Formula, Symmetry, System, Functional, "Near-Fermi-level density of states (DOS, window half-width ≈ 0.2 eV) [states/eV per atom]"
GeSiTi(001) surface, C2/c, thickness t = 8.7 Å, PBE, 0.778